DFT results

## ferrous chloride (space group No. 12)
r2SCAN+U+rVV10 shifted to the HSE06 gap results
n∞: 1.90
high-frequency dielectric constant ε∞: 3.60
index of refraction at 589 nm: 1.94
optical anisotropy Δn in the long-wavelength limit: 0.085
birefringence (λ = 589 nm): 0.096
V-number: 29
experiment: FeCl2 (R-3m): refractive index 1.567 (at 589 nm, 298 K)

## NiSnOS (space group No. 2)
r2SCAN shifted to the HSE06 gap results
n∞: 3.13
high-frequency dielectric constant ε∞: 9.81
index of refraction at 589 nm: 4.36
optical anisotropy Δn in the long-wavelength limit: 0.311
birefringence (λ = 589 nm): 0.934
direct absorption edge (α = 1 μm⁻¹): 2.03 eV

## Na3Co2PdO6 (space group No. 5)
r2SCAN+U shifted to the HSE06 gap results
n∞: 2.31
high-frequency dielectric constant ε∞: 5.38
index of refraction at 589 nm: 2.54
optical anisotropy Δn in the long-wavelength limit: 0.331
birefringence (λ = 589 nm): 0.476
direct absorption edge (α = 1 μm⁻¹): 2.55 eV

## K4La3UTe8 (space group No. 166)
r2SCAN+rVV10 shifted to the HSE06 gap results
n∞: 2.39
high-frequency dielectric constant ε∞: 5.74
index of refraction at 589 nm: 2.41
optical anisotropy Δn in the long-wavelength limit: 0.179
birefringence (λ = 589 nm): 0.089
direct absorption edge (α = 1 μm⁻¹): 1.44 eV

## RbTeF6 (space group No. 166)
r2SCAN shifted to the HSE06 gap results
n∞: 1.60
high-frequency dielectric constant ε∞: 2.55
index of refraction at 589 nm: 1.33
optical anisotropy Δn in the long-wavelength limit: 0.050
birefringence (λ = 589 nm): 0.110
direct absorption edge (α = 1 μm⁻¹): 1.60 eV

## CrP5O15 (space group No. 11)
r2SCAN+U+rVV10 shifted to the HSE06 gap results
n∞: 1.92
index of refraction at 589 nm: 1.21

## SrFe(CO3)2 (space group No. 2)
r2SCAN+U shifted to the HSE06 gap results
n∞: 1.70
high-frequency dielectric constant ε∞: 2.90
index of refraction at 589 nm: 1.72
optical anisotropy Δn in the long-wavelength limit: 0.194
birefringence (λ = 589 nm): 0.208
V-number: 48

## CeOI (space group No. 129)
r2SCAN+rVV10 shifted to the HSE06 gap results
n∞: 1.99
high-frequency dielectric constant ε∞: 3.96
index of refraction at 589 nm: 2.03
optical anisotropy Δn in the long-wavelength limit: 0.083
birefringence (λ = 589 nm): 0.090
V-number: 36

## Ca2AgO3 (space group No. 12)
r2SCAN shifted to the HSE06 gap results
n∞: 3.33
index of refraction at 589 nm: 1.75

## Cu(O2)F2 (space group No. 12)
r2SCAN+rVV10 shifted to the HSE06 gap results
n∞: 1.51
high-frequency dielectric constant ε∞: 2.28
index of refraction at 589 nm: 1.53
optical anisotropy Δn in the long-wavelength limit: 0.198
birefringence (λ = 589 nm): 0.206
V-number: 39

## Na2CrF8 (space group No. 12)
r2SCAN shifted to the HSE06 gap results
n∞: 1.67
high-frequency dielectric constant ε∞: 2.79
index of refraction at 589 nm: 1.75
optical anisotropy Δn in the long-wavelength limit: 0.175
birefringence (λ = 589 nm): 0.217
direct absorption edge (α = 1 μm⁻¹): 2.42 eV

## manganese(IV) sulfate (space group No. 2)
r2SCAN+U+rVV10 shifted to the HSE06 gap results
n∞: 2.09
high-frequency dielectric constant ε∞: 4.38
index of refraction at 589 nm: 2.30
optical anisotropy Δn in the long-wavelength limit: 0.266
birefringence (λ = 589 nm): 0.476
direct absorption edge (α = 1 μm⁻¹): 2.72 eV

## Ag2CdF6 (space group P-1)
r2SCAN shifted to the HSE06 gap results
n∞: 1.81
high-frequency dielectric constant ε∞: 3.31
index of refraction at 589 nm: 1.92
optical anisotropy Δn in the long-wavelength limit: 0.441
birefringence (λ = 589 nm): 0.612
V-number: 6.0

## RbUBr4 (space group No. 15)
r2SCAN+U shifted to the HSE06 gap results
n∞: 2.87

## Cs4Ce3YS8 (space group No. 166)
r2SCAN+rVV10 shifted to the HSE06 gap results
n∞: 2.01
high-frequency dielectric constant ε∞: 4.05
index of refraction at 589 nm: 2.07
optical anisotropy Δn in the long-wavelength limit: 0.061
birefringence (λ = 589 nm): 0.072
V-number: 23

## CaPdF5 (space group C2/c)
r2SCAN shifted to the HSE06 gap results
n∞: 1.73
index of refraction at 589 nm: 1.84
V-number: 6.2